Simulation summary

[r2SCAN] NiIrSi in F-43m, No. 216: highest zone-centre line's slope with pressure = 3.14 cm⁻¹ per GPa, highest zone-centre line's Grüneisen parameter = 1.79, highest Raman-active line's slope with pressure = 3.14 cm⁻¹ per GPa, least Grüneisen parameter of a zone-centre line above 50 cm⁻¹ = 1.79, bulk modulus under hydrostatic pressure = 232 GPa, highest vibration at Γ, without the longitudinal shift = 406 cm⁻¹